Crystal  Symmetry  System  Theory  Remark  Result
monoclinic Bi2AsS2  C2/m  Bi-site vacancy (V_Bi), 4i Wyckoff site with reduced coordinates (0.27, 0, 0.83)  r2SCAN+rVV10 with HSE06 band edges  further charges may be stable  zero-phonon line (ZPL) for hole capture at q = 0 0.43 eV; reorganization energy for hole capture by the q = 0 defect 0.57 eV; mean phonon energy ħω for hole capture at q = 0 8 meV; lower-bound Huang-Rhys factor for capture of a hole by the defect with charge 0 70.6; classical barrier ΔE_b for non-radiative hole capture in the 0 charge state 0.01 eV
Ag2Ga2TeSe3  C2  (20-1) surface, ending in Se over Ga, from the bulk band edges  HSE06 hybrid DFT  -  valence band maximum below the vacuum level 5.86 eV
tetragonal Sr3In2O6(1 0 3) slab  I4/mmm  top layer Sr, then 2 O  r2SCAN meta-GGA  -  E_SS − E_V (filled surface states) 0.13 eV; unoccupied surface-state position below the conduction band edge 0.66 eV; tensile surface stress τ averaged over in-plane directions 0.2 N/m
ZrO2  -  H interstitial migration, tetragonal, charge state -1  HSE06 hybrid DFT  this method missed its lab check  E_m (3D) 1.07 eV
monoclinic Mg2Si2AsP3  C2  Mg-site vacancy (V_Mg)  HSE06 hybrid DFT  further charges may be stable  double acceptor level (1-/2-) above E_v 0.96 eV; double acceptor level (1-/2-) below E_c 0.97 eV
tetragonal BaZrN2  P4/nmm  Zr-on-Ba antisite (Zr_Ba)  DD-RSH-CAM  further charges may be stable  double donor level (2+/1+) above E_v 2.35 eV; double donor level (2+/1+) below E_c 0.02 eV; donor level (1+/0) above E_v 2.37 eV; donor level (1+/0) below E_c 0.00 eV
hexagonal InMo3Se3  P63/m  neutral In-site vacancy (V_In), under indium-rich conditions  r2SCAN+rVV10  -  unrelaxed formation energy E_f 0.10 eV; ΔM_tot 0.0 μB
tetragonal ScZrMoO6(1 0 0) slab  P42nm  top layer O, then 2 O  r2SCAN+U  -  surface formation energy 1.15 J/m²
AgAlSeS  Cc  (010) surface, ending in AgSe over Al, from the bulk band edges  HSE06 hybrid DFT  -  valence band maximum below the vacuum level 6.56 eV
rutile GeO2  -  Ga dopant on a Ge site adjacent to a N dopant on an O site (Ga_Ge–N_O)  HSE06 hybrid DFT  Ga_Ge–N_O(+4) may not be converged; the host may rearrange around N_O(+4)  association energy (> 0 is attractive) for Ga_Ge^0 + N_O^4+ ⇌ (Ga_Ge–N_O)^4+ 3.39 eV
orthorhombic Sr5Sn2P6(1 1 0) slab  Pbam  top layer Sr, then P, Sr and SnP2, from the bulk band edges  HSE06 hybrid DFT  -  electron affinity (EA) 1.12 eV
monoclinic ZnSO4·H2O(0 1 0) slab  C2/c  top layer 2 O, then 2 H  r2SCAN meta-GGA  -  theoretical E_g(surface) 4.25 eV
V2.5W2.5Si3  I4/mcm  disordered solid solution  r2SCAN meta-GGA  -  mean atomic volume 13.6 Å³ per atom
delafossite PdRhO2(10-11) slab  -  top layer half a plane of Pd, then O  r2SCAN meta-GGA  -  Δz of surface Pd (positive away from the slab center) -0.60 Å
hexagonal Y3Rh2AgIn3(11-20) slab  P-62m  top layer 2 In, then Rh2Ag and, on the other side, top layer In, then 2 Y  r2SCAN meta-GGA  -  average surface energy 1.28 J/m²; mean tensile surface stress τ (in-plane average) 1.6 N/m
monoclinic Sr3P14  P21/c  O dopant on a P site (O_P), Wyck. 4e, frac. coords 0.25 0.0 0.68, defect's lowest-energy growth limit  r2SCAN with HSE06 band edges  -  formation energy for E_F in the middle of the band gap 2.40 eV